Relaxed structures from a DFT study of CH2 adsorbed on Mo(110) precovered with 1.7 PhEt per nm²

They can include metastable forms and reference structures, such as a clean host or a free molecule. Learned potentials proposed many of the starting structures, and made any amorphous part.

A slab (C25H32Mo100), relaxed in rev-vdW-DF2 with the first 50 atoms held:
157
Lattice="13.6343 0 0 -4.5448 12.8545 0 0 0 25" pbc="T T F"
Mo 0 0 6
Mo 2.727 0 6
Mo 5.454 0 6
Mo 8.181 0 6
Mo 10.907 0 6
Mo -0.909 2.571 6
Mo 1.818 2.571 6
Mo 4.545 2.571 6
Mo 7.272 2.571 6
Mo 9.998 2.571 6
Mo -1.818 5.142 6
Mo 0.909 5.142 6
Mo 3.636 5.142 6
Mo 6.363 5.142 6
Mo 9.089 5.142 6
Mo -2.727 7.713 6
Mo 0 7.713 6
Mo 2.727 7.713 6
Mo 5.454 7.713 6
Mo 8.181 7.713 6
Mo -3.636 10.284 6
Mo -0.909 10.284 6
Mo 1.818 10.284 6
Mo 4.545 10.284 6
Mo 7.272 10.284 6
Mo 0.909 1.286 8.226
Mo 3.636 1.286 8.226
Mo 6.363 1.286 8.226
Mo 9.089 1.286 8.226
Mo 11.816 1.286 8.226
Mo 0 3.856 8.226
Mo 2.727 3.856 8.226
Mo 5.454 3.856 8.226
Mo 8.181 3.856 8.226
Mo 10.907 3.856 8.226
Mo -0.909 6.427 8.226
Mo 1.818 6.427 8.226
Mo 4.545 6.427 8.226
Mo 7.272 6.427 8.226
Mo 9.999 6.427 8.226
Mo -1.818 8.998 8.226
Mo 0.909 8.998 8.226
Mo 3.636 8.998 8.226
Mo 6.363 8.998 8.226
Mo 9.089 8.998 8.226
Mo -2.727 11.569 8.226
Mo 0 11.569 8.226
Mo 2.727 11.569 8.226
Mo 5.454 11.569 8.226
Mo 8.181 11.569 8.226
Mo 2.731 0.005 10.441
Mo 4.546 2.601 10.423
Mo 10.015 2.577 10.45
Mo 0.918 5.134 10.437
Mo 6.372 5.133 10.437
Mo 8.183 7.701 10.44
Mo 9.997 10.264 10.406
Mo 3.644 12.851 10.444
Mo 5.461 0.001 10.476
Mo 10.907 0.018 10.455
Mo -0.896 2.55 10.457
Mo 1.815 2.567 10.477
Mo 7.298 2.561 10.47
Mo 9.081 5.141 10.466
Mo 11.816 5.139 10.478
Mo 3.634 5.158 10.461
Mo 0.017 7.703 10.462
Mo 2.746 7.719 10.45
Mo 5.465 7.698 10.47
Mo 10.898 7.726 10.454
Mo -0.907 10.277 10.468
Mo 1.808 10.275 10.456
Mo 4.522 10.288 10.454
Mo 7.265 10.287 10.476
Mo -4.532 12.846 10.468
Mo 3.688 1.274 12.617
Mo 6.317 1.314 12.604
Mo 11.846 1.259 12.584
Mo 5.48 3.846 12.559
Mo 8.202 3.848 12.588
Mo 10.914 3.833 12.573
Mo -0.924 6.45 12.578
Mo 4.57 6.406 12.586
Mo -1.788 8.995 12.594
Mo 0.904 9.007 12.585
Mo 3.644 8.985 12.583
Mo 6.337 9.015 12.575
Mo -2.728 11.557 12.582
Mo 0.024 11.552 12.623
Mo 8.201 11.572 12.568
Mo 0.944 1.239 12.671
Mo 9.091 1.265 12.7
Mo 0.036 3.835 12.685
Mo 2.776 3.837 12.73
Mo 1.828 6.413 12.687
Mo 7.296 6.431 12.699
Mo 9.109 8.991 12.674
Mo 2.737 11.575 12.689
Mo 10.034 6.402 12.754
Mo 5.492 11.551 12.753
C 2.489 0.192 14.082
H -2.068 11.934 14.432
C 7.483 0.457 14.579
C 0.213 5.603 14.57
C 7.542 8.292 14.569
C 9.929 0.257 14.821
H 6.59 1.081 14.837
C 1.217 3.369 14.848
H -0.668 6.242 14.821
C 9.981 8.077 14.835
H 6.651 8.918 14.816
C 8.768 1.124 14.862
C 2.545 3.96 14.93
C 0.019 4.171 14.856
C 2.659 5.404 14.894
C 8.53 6.05 14.925
C 1.499 6.241 14.871
C 9.858 6.63 14.946
C 7.362 6.87 14.878
C 8.831 8.947 14.852
C 3.937 11.075 14.889
C 5.264 11.661 14.934
C 2.765 11.89 14.878
H 2.595 0.681 15.068
H 10.877 0.682 15.183
H 1.114 2.336 15.203
H 11.529 4.125 15.198
H 3.605 5.839 15.236
H -2.698 8.509 15.167
H 3.843 10.032 15.22
H 8.19 10.98 15.196
H 8.431 5.027 15.294
H 1.526 7.226 15.34
H 1.837 11.527 15.326
H 3.349 3.384 15.392
H 6.439 6.525 15.35
H 6.056 11.113 15.449
H 7.918 2.974 15.499
H 10.653 6.08 15.454
H 12.373 2.617 15.576
H 9.688 2.909 15.625
H -3.757 10.661 15.594
C -1.179 3.716 15.658
C 8.866 10.226 15.658
C 8.767 2.323 15.784
C -1.112 4.133 17.133
C 8.471 10.011 17.125
H -1.057 5.229 17.234
H 7.451 9.604 17.209
C 8.643 1.928 17.262
H 7.721 1.355 17.441
H 9.493 1.302 17.572
H -0.219 3.708 17.616
H 9.155 9.298 17.61
H 11.635 3.785 17.683
H 8.507 10.957 17.686
H 8.622 2.819 17.909

A slab (C25H32Mo100), relaxed in rev-vdW-DF2 with the first 50 atoms held:
157
Lattice="13.6343 0 0 -4.5448 12.8545 0 0 0 25" pbc="T T F"
Mo 0 0 6
Mo 2.727 0 6
Mo 5.454 0 6
Mo 8.181 0 6
Mo 10.907 0 6
Mo -0.909 2.571 6
Mo 1.818 2.571 6
Mo 4.545 2.571 6
Mo 7.272 2.571 6
Mo 9.998 2.571 6
Mo -1.818 5.142 6
Mo 0.909 5.142 6
Mo 3.636 5.142 6
Mo 6.363 5.142 6
Mo 9.089 5.142 6
Mo -2.727 7.713 6
Mo 0 7.713 6
Mo 2.727 7.713 6
Mo 5.454 7.713 6
Mo 8.181 7.713 6
Mo -3.636 10.284 6
Mo -0.909 10.284 6
Mo 1.818 10.284 6
Mo 4.545 10.284 6
Mo 7.272 10.284 6
Mo 0.909 1.286 8.226
Mo 3.636 1.286 8.226
Mo 6.363 1.286 8.226
Mo 9.089 1.286 8.226
Mo 11.816 1.286 8.226
Mo 0 3.856 8.226
Mo 2.727 3.856 8.226
Mo 5.454 3.856 8.226
Mo 8.181 3.856 8.226
Mo 10.907 3.856 8.226
Mo -0.909 6.427 8.226
Mo 1.818 6.427 8.226
Mo 4.545 6.427 8.226
Mo 7.272 6.427 8.226
Mo 9.999 6.427 8.226
Mo -1.818 8.998 8.226
Mo 0.909 8.998 8.226
Mo 3.636 8.998 8.226
Mo 6.363 8.998 8.226
Mo 9.089 8.998 8.226
Mo -2.727 11.569 8.226
Mo 0 11.569 8.226
Mo 2.727 11.569 8.226
Mo 5.454 11.569 8.226
Mo 8.181 11.569 8.226
Mo 5.472 0.008 10.409
Mo 7.282 2.571 10.438
Mo 12.725 2.553 10.449
Mo 0.913 5.134 10.444
Mo 9.101 5.137 10.436
Mo 10.88 7.703 10.424
Mo -0.913 10.28 10.443
Mo 7.282 10.277 10.437
Mo 8.164 0.003 10.452
Mo 10.909 0.002 10.476
Mo 1.804 2.567 10.458
Mo 4.54 2.575 10.477
Mo 9.996 2.579 10.465
Mo -1.802 5.122 10.469
Mo 6.379 5.136 10.471
Mo 3.625 5.163 10.453
Mo 0.003 7.705 10.478
Mo 2.732 7.724 10.454
Mo 5.455 7.693 10.45
Mo 8.164 7.71 10.461
Mo -3.633 10.287 10.478
Mo 1.823 10.284 10.469
Mo 4.559 10.27 10.462
Mo -4.52 12.85 10.454
Mo -1.804 12.846 10.467
Mo 0.946 1.266 12.579
Mo 3.642 1.264 12.568
Mo 11.842 1.29 12.574
Mo 10.921 3.835 12.585
Mo 5.429 3.878 12.578
Mo 4.562 6.426 12.587
Mo 7.301 6.412 12.585
Mo 10.014 6.408 12.56
Mo -0.956 6.455 12.605
Mo -1.79 8.954 12.618
Mo 0.931 8.974 12.621
Mo 3.632 8.999 12.581
Mo 2.74 11.542 12.592
Mo 0.012 11.57 12.588
Mo 5.427 11.579 12.576
Mo 6.386 1.273 12.678
Mo 8.186 3.837 12.694
Mo 0.026 3.854 12.691
Mo 1.811 6.417 12.694
Mo 6.384 8.997 12.69
Mo 9.123 8.96 12.732
Mo -2.673 11.554 12.674
Mo 8.212 11.551 12.68
Mo 9.125 1.259 12.751
Mo 2.761 3.83 12.756
C -1.198 10.463 14.088
H -0.158 10.855 14.443
C 6.547 3.01 14.569
C 0.238 5.652 14.584
C 6.613 10.817 14.569
C 7.568 0.787 14.845
H 5.66 3.641 14.818
C 2.679 5.463 14.842
H -0.657 6.272 14.841
C 9.054 10.621 14.842
H 5.715 11.434 14.818
C 8.891 1.386 14.942
C 6.361 1.575 14.855
C 8.995 2.833 14.903
C 1.252 3.414 14.893
C 7.827 3.657 14.875
C 2.573 4.013 14.94
C 0.072 4.224 14.874
C 1.52 6.321 14.87
C 7.619 8.581 14.906
C 8.941 9.172 14.932
C 6.443 9.392 14.873
C 7.897 11.482 14.851
H -1.618 10.185 15.073
H 11.804 0.668 15.176
H 4.234 1.5 15.218
H 1.167 2.378 15.242
H 3.63 5.901 15.181
H -3.64 11.065 15.194
H 2.938 12.599 15.182
H 9.933 3.276 15.257
H -0.845 3.863 15.345
H 7.845 4.643 15.343
H 7.527 7.546 15.254
H 0.772 8.288 15.317
H 5.523 9.04 15.345
H 9.677 0.824 15.45
H 3.371 3.467 15.447
H 9.756 8.609 15.393
H 5.103 0.017 15.608
H 13.495 0.34 15.574
H 2.512 8.08 15.591
C 7.933 12.77 15.644
C 5.174 1.116 15.671
C 1.534 7.58 15.707
C 5.258 1.559 17.139
C 7.541 12.577 17.116
H 5.299 2.657 17.222
C 1.252 7.3 17.19
H 6.519 12.177 17.205
H 0.265 6.831 17.322
H 6.164 1.155 17.615
H 2.007 6.617 17.609
H 8.222 11.865 17.607
H 12.127 0.675 17.665
H 4.384 1.208 17.708
H 1.269 8.231 17.777

A slab (C25H32Mo100), relaxed in rev-vdW-DF2 with the first 50 atoms held:
157
Lattice="13.6343 0 0 -4.5448 12.8545 0 0 0 25" pbc="T T F"
Mo 0 0 6
Mo 2.727 0 6
Mo 5.454 0 6
Mo 8.181 0 6
Mo 10.907 0 6
Mo -0.909 2.571 6
Mo 1.818 2.571 6
Mo 4.545 2.571 6
Mo 7.272 2.571 6
Mo 9.998 2.571 6
Mo -1.818 5.142 6
Mo 0.909 5.142 6
Mo 3.636 5.142 6
Mo 6.363 5.142 6
Mo 9.089 5.142 6
Mo -2.727 7.713 6
Mo 0 7.713 6
Mo 2.727 7.713 6
Mo 5.454 7.713 6
Mo 8.181 7.713 6
Mo -3.636 10.284 6
Mo -0.909 10.284 6
Mo 1.818 10.284 6
Mo 4.545 10.284 6
Mo 7.272 10.284 6
Mo 0.909 1.286 8.226
Mo 3.636 1.286 8.226
Mo 6.363 1.286 8.226
Mo 9.089 1.286 8.226
Mo 11.816 1.286 8.226
Mo 0 3.856 8.226
Mo 2.727 3.856 8.226
Mo 5.454 3.856 8.226
Mo 8.181 3.856 8.226
Mo 10.907 3.856 8.226
Mo -0.909 6.427 8.226
Mo 1.818 6.427 8.226
Mo 4.545 6.427 8.226
Mo 7.272 6.427 8.226
Mo 9.999 6.427 8.226
Mo -1.818 8.998 8.226
Mo 0.909 8.998 8.226
Mo 3.636 8.998 8.226
Mo 6.363 8.998 8.226
Mo 9.089 8.998 8.226
Mo -2.727 11.569 8.226
Mo 0 11.569 8.226
Mo 2.727 11.569 8.226
Mo 5.454 11.569 8.226
Mo 8.181 11.569 8.226
Mo 2.726 0.007 10.436
Mo 8.182 0.003 10.442
Mo -0.894 2.55 10.45
Mo 4.556 2.591 10.434
Mo 0.921 5.136 10.438
Mo 6.364 5.138 10.431
Mo 2.742 7.715 10.449
Mo 8.184 7.71 10.443
Mo 10.9 7.73 10.45
Mo 9.993 10.266 10.412
Mo 10.905 0.009 10.459
Mo 1.82 2.571 10.478
Mo 7.296 2.566 10.465
Mo 10.006 2.573 10.45
Mo 9.073 5.145 10.466
Mo 11.813 5.139 10.473
Mo 3.633 5.155 10.458
Mo 0.018 7.707 10.459
Mo 5.469 7.7 10.469
Mo -0.914 10.28 10.472
Mo 1.811 10.288 10.466
Mo 4.524 10.293 10.459
Mo 7.271 10.282 10.463
Mo -4.528 12.842 10.459
Mo 0.915 12.847 10.482
Mo 5.471 3.857 12.545
Mo 3.683 1.287 12.61
Mo 11.874 1.263 12.554
Mo 10.922 3.831 12.568
Mo 8.197 3.887 12.568
Mo -0.932 6.443 12.574
Mo 4.561 6.414 12.586
Mo -1.8 8.982 12.577
Mo 0.911 8.994 12.578
Mo 3.636 8.95 12.568
Mo 6.314 9.028 12.592
Mo -2.742 11.558 12.591
Mo -0.016 11.556 12.605
Mo 8.189 11.583 12.567
Mo 0.949 1.24 12.673
Mo 6.358 1.288 12.66
Mo 9.112 1.307 12.712
Mo 0.02 3.831 12.67
Mo 2.768 3.844 12.744
Mo 1.818 6.392 12.694
Mo 7.273 6.444 12.7
Mo 10.034 6.406 12.743
Mo 9.103 8.982 12.676
Mo 5.464 11.559 12.656
Mo 2.723 11.564 12.755
C 2.52 0.174 14.081
H -2.109 11.926 14.452
C 0.121 5.536 14.573
C 7.5 8.191 14.578
C 4.259 11.59 14.744
C 6.771 0.136 14.784
C 7.603 1.335 14.791
C 1.119 3.296 14.83
C -0.076 4.103 14.846
C 8.511 5.955 14.812
H -0.763 6.174 14.816
H 6.612 8.82 14.835
C 5.095 12.79 14.784
C 9.033 1.23 14.935
C 2.447 3.889 14.942
C 2.561 5.33 14.935
C 1.408 6.172 14.876
C 9.838 6.553 14.928
C 7.306 6.759 14.865
C 9.945 8 14.882
C 8.784 8.832 14.861
C 2.817 11.672 14.959
H 5.743 0.253 15.14
H 2.66 0.673 15.058
H 7.142 2.267 15.132
H 11.414 4.024 15.1
H 0.24 10.414 15.056
H 4.715 10.664 15.113
H 6.124 12.684 15.139
H 1.012 2.257 15.17
H 8.424 4.918 15.169
H -2.742 8.439 15.217
H 3.496 5.757 15.302
H 8.819 9.83 15.303
H 9.588 2.035 15.418
H 3.245 3.306 15.408
H 1.429 7.153 15.355
H 12.272 2.525 15.498
H 10.614 5.995 15.456
H 5.262 6.895 15.465
C 12.333 3.625 15.59
H 5.957 5.266 15.616
H 2.597 9.664 15.649
C 6.171 6.34 15.771
C 2.223 10.667 15.932
C 0.704 10.634 16.041
H 0.29 11.586 16.406
H 0.381 9.842 16.734
H 2.645 10.88 16.935
C -1.302 4.035 17.07
H -1.264 5.129 17.179
C 6.469 6.615 17.251
H 6.664 7.685 17.42
H -0.425 3.616 17.586
H 11.427 3.673 17.581
H 7.358 6.056 17.582
H 5.622 6.318 17.888

A slab (C25H32Mo100), relaxed in rev-vdW-DF2 with the first 50 atoms held:
157
Lattice="13.6343 0 0 -4.5448 12.8545 0 0 0 25" pbc="T T F"
Mo 0 0 6
Mo 2.727 0 6
Mo 5.454 0 6
Mo 8.181 0 6
Mo 10.907 0 6
Mo -0.909 2.571 6
Mo 1.818 2.571 6
Mo 4.545 2.571 6
Mo 7.272 2.571 6
Mo 9.998 2.571 6
Mo -1.818 5.142 6
Mo 0.909 5.142 6
Mo 3.636 5.142 6
Mo 6.363 5.142 6
Mo 9.089 5.142 6
Mo -2.727 7.713 6
Mo 0 7.713 6
Mo 2.727 7.713 6
Mo 5.454 7.713 6
Mo 8.181 7.713 6
Mo -3.636 10.284 6
Mo -0.909 10.284 6
Mo 1.818 10.284 6
Mo 4.545 10.284 6
Mo 7.272 10.284 6
Mo 0.909 1.286 8.226
Mo 3.636 1.286 8.226
Mo 6.363 1.286 8.226
Mo 9.089 1.286 8.226
Mo 11.816 1.286 8.226
Mo 0 3.856 8.226
Mo 2.727 3.856 8.226
Mo 5.454 3.856 8.226
Mo 8.181 3.856 8.226
Mo 10.907 3.856 8.226
Mo -0.909 6.427 8.226
Mo 1.818 6.427 8.226
Mo 4.545 6.427 8.226
Mo 7.272 6.427 8.226
Mo 9.999 6.427 8.226
Mo -1.818 8.998 8.226
Mo 0.909 8.998 8.226
Mo 3.636 8.998 8.226
Mo 6.363 8.998 8.226
Mo 9.089 8.998 8.226
Mo -2.727 11.569 8.226
Mo 0 11.569 8.226
Mo 2.727 11.569 8.226
Mo 5.454 11.569 8.226
Mo 8.181 11.569 8.226
Mo -0.903 2.57 10.44
Mo 7.267 2.563 10.425
Mo 3.632 5.141 10.444
Mo 9.078 5.12 10.422
Mo 5.455 7.718 10.443
Mo 10.899 7.715 10.435
Mo -0.893 10.298 10.421
Mo 0.907 12.851 10.441
Mo 6.364 12.85 10.444
Mo 8.164 0.013 10.463
Mo 13.615 0.006 10.454
Mo 1.821 2.583 10.462
Mo 4.564 2.56 10.462
Mo 10.012 2.555 10.465
Mo 0.898 5.149 10.46
Mo 6.345 5.146 10.466
Mo 11.815 5.138 10.478
Mo -0.005 7.723 10.463
Mo 2.741 7.699 10.456
Mo 8.178 7.703 10.475
Mo -3.626 10.28 10.461
Mo 1.816 10.283 10.46
Mo 4.558 10.288 10.463
Mo 7.279 10.276 10.461
Mo -1.816 12.851 10.46
Mo 9.086 1.287 12.538
Mo 5.463 3.853 12.538
Mo -2.768 11.565 12.546
Mo 0.91 1.277 12.645
Mo 3.633 1.293 12.637
Mo 2.767 3.874 12.551
Mo 8.182 3.851 12.551
Mo -0.899 6.434 12.591
Mo 1.78 6.431 12.566
Mo 7.291 6.41 12.649
Mo 9.992 6.396 12.626
Mo -1.825 8.987 12.6
Mo 0.901 8.95 12.556
Mo 3.625 8.999 12.641
Mo 9.143 9.021 12.625
Mo 8.208 11.535 12.564
Mo 2.737 11.563 12.633
Mo 5.463 11.609 12.553
Mo 6.367 1.292 12.736
Mo 11.813 1.273 12.73
Mo 0.008 3.868 12.727
Mo 10.896 3.869 12.655
Mo 4.533 6.424 12.725
Mo 6.389 8.997 12.725
Mo -0.015 11.541 12.706
C 10.527 7.937 14.092
H -2.066 8.299 14.465
C 4.01 0.093 14.772
C -0.34 1.243 14.775
C 4.852 1.286 14.768
C 0.515 2.427 14.779
C 11.293 2.691 14.764
C 12.143 3.877 14.791
C 6.026 6.382 14.758
C 6.883 7.564 14.78
C 4.022 7.824 14.764
C 4.874 9.011 14.777
C 1.487 11.524 14.775
C 2.327 12.716 14.77
C 6.29 1.181 14.945
C 11.857 1.362 14.935
C -0.064 3.74 14.941
C 4.589 6.499 14.932
C 6.3 8.874 14.939
C 0.059 11.644 14.922
H 2.979 0.197 15.124
H 0.096 0.307 15.14
H 4.405 2.215 15.139
H 1.545 2.311 15.132
H 10.264 2.812 15.122
H 11.7 4.812 15.148
H 6.467 5.446 15.117
H 7.904 7.439 15.148
H 10.048 7.75 15.071
H 2.993 7.939 15.123
H 4.435 9.948 15.132
H 1.931 10.586 15.123
H 3.352 12.606 15.139
H 0.499 4.522 15.449
H 6.865 9.655 15.449
H -0.504 10.846 15.405
H 10.058 0.355 15.514
H 4.194 4.474 15.508
H 8.075 2.181 15.585
H 6.634 3.197 15.584
H 2.783 5.537 15.564
H 6.964 12.201 15.568
C 11.127 0.359 15.799
C 6.996 2.183 15.831
C 3.864 5.49 15.795
C 11.268 0.653 17.299
C 6.794 1.898 17.325
C 4.099 5.716 17.294
H 10.861 1.646 17.543
H 5.169 5.639 17.539
H 12.326 0.638 17.604
H 7.179 0.901 17.59
H 5.726 1.928 17.59
H 3.754 6.715 17.6
H 7.32 2.642 17.942
H 3.557 4.969 17.895
H 6.184 12.76 17.9

A slab (C24H30Mo100), relaxed in rev-vdW-DF2 with the first 50 atoms held:
154
Lattice="13.6343 0 0 -4.5448 12.8545 0 0 0 25" pbc="T T F"
Mo 0 0 6
Mo 2.727 0 6
Mo 5.454 0 6
Mo 8.181 0 6
Mo 10.907 0 6
Mo -0.909 2.571 6
Mo 1.818 2.571 6
Mo 4.545 2.571 6
Mo 7.272 2.571 6
Mo 9.998 2.571 6
Mo -1.818 5.142 6
Mo 0.909 5.142 6
Mo 3.636 5.142 6
Mo 6.363 5.142 6
Mo 9.089 5.142 6
Mo -2.727 7.713 6
Mo 0 7.713 6
Mo 2.727 7.713 6
Mo 5.454 7.713 6
Mo 8.181 7.713 6
Mo -3.636 10.284 6
Mo -0.909 10.284 6
Mo 1.818 10.284 6
Mo 4.545 10.284 6
Mo 7.272 10.284 6
Mo 0.909 1.286 8.226
Mo 3.636 1.286 8.226
Mo 6.363 1.286 8.226
Mo 9.089 1.286 8.226
Mo 11.816 1.286 8.226
Mo 0 3.856 8.226
Mo 2.727 3.856 8.226
Mo 5.454 3.856 8.226
Mo 8.181 3.856 8.226
Mo 10.907 3.856 8.226
Mo -0.909 6.427 8.226
Mo 1.818 6.427 8.226
Mo 4.545 6.427 8.226
Mo 7.272 6.427 8.226
Mo 9.999 6.427 8.226
Mo -1.818 8.998 8.226
Mo 0.909 8.998 8.226
Mo 3.636 8.998 8.226
Mo 6.363 8.998 8.226
Mo 9.089 8.998 8.226
Mo -2.727 11.569 8.226
Mo 0 11.569 8.226
Mo 2.727 11.569 8.226
Mo 5.454 11.569 8.226
Mo 8.181 11.569 8.226
Mo 0.017 0.003 10.447
Mo 7.281 2.571 10.437
Mo 12.723 2.556 10.448
Mo 0.913 5.134 10.444
Mo 9.104 5.143 10.438
Mo 2.738 7.721 10.45
Mo 5.456 7.693 10.45
Mo 7.276 10.275 10.435
Mo 0.914 12.85 10.434
Mo 8.162 0.005 10.451
Mo 10.905 0.003 10.477
Mo 1.805 2.57 10.461
Mo 4.541 2.574 10.476
Mo 9.995 2.582 10.462
Mo -1.805 5.128 10.471
Mo 6.38 5.137 10.47
Mo 3.627 5.161 10.452
Mo 0.009 7.701 10.463
Mo 8.166 7.711 10.461
Mo 10.888 7.723 10.455
Mo -3.642 10.297 10.463
Mo -0.902 10.278 10.451
Mo 1.825 10.282 10.461
Mo 4.556 10.271 10.463
Mo -1.808 12.847 10.464
Mo 3.647 1.249 12.579
Mo 0.93 1.271 12.574
Mo 11.841 1.294 12.571
Mo 10.922 3.841 12.585
Mo 5.428 3.873 12.576
Mo 4.559 6.425 12.585
Mo 7.302 6.417 12.586
Mo 10.009 6.407 12.573
Mo -0.953 6.467 12.603
Mo -1.776 8.989 12.594
Mo 0.905 9.007 12.595
Mo 3.632 8.997 12.577
Mo -2.698 11.54 12.596
Mo 0.011 11.561 12.585
Mo 2.739 11.552 12.59
Mo 5.43 11.583 12.582
Mo 6.387 1.281 12.691
Mo 8.187 3.835 12.689
Mo 0.023 3.86 12.69
Mo 1.812 6.418 12.686
Mo 6.384 8.991 12.682
Mo 9.127 8.969 12.742
Mo 8.199 11.549 12.683
Mo 9.126 1.262 12.754
Mo 2.765 3.829 12.752
C 6.542 3.005 14.586
C 0.251 5.673 14.586
C 6.637 10.836 14.578
C 7.575 0.786 14.848
H 5.654 3.633 14.837
C 2.694 5.469 14.818
H -0.639 6.299 14.846
C 9.075 10.594 14.839
H 5.752 11.466 14.834
C 8.897 1.389 14.944
C 6.365 1.57 14.866
C 8.995 2.837 14.899
C 1.254 3.432 14.907
C 7.824 3.657 14.873
C 2.578 4.02 14.938
C 0.081 4.247 14.876
C 1.538 6.336 14.859
C 7.606 8.578 14.899
C 8.938 9.148 14.936
C 6.444 9.41 14.867
C 7.933 11.477 14.858
H 11.86 0.663 15.203
H 4.239 1.492 15.223
H 9.932 3.284 15.249
H 3.648 5.904 15.154
H 7.496 7.545 15.249
H -3.6 11.013 15.174
H 2.948 12.597 15.184
H 1.163 2.398 15.258
H -0.842 3.889 15.339
H 7.843 4.645 15.338
H 0.803 8.304 15.326
H 5.518 9.07 15.336
H 3.375 3.474 15.448
H 9.744 8.576 15.401
H 9.685 0.832 15.454
H -0.079 0.323 15.574
H 2.544 8.094 15.565
H 0.557 12.849 15.578
C 5.176 1.093 15.669
C 1.568 7.592 15.7
C 7.991 12.76 15.657
C 5.257 1.501 17.146
C 7.62 12.561 17.133
C 1.32 7.306 17.188
H 6.594 12.172 17.234
H 5.298 2.596 17.255
H 0.336 6.836 17.34
H 6.162 1.085 17.615
H 2.085 6.623 17.588
H 8.299 11.838 17.61
H 12.226 0.655 17.688
H 4.382 1.136 17.705
H 1.347 8.235 17.777
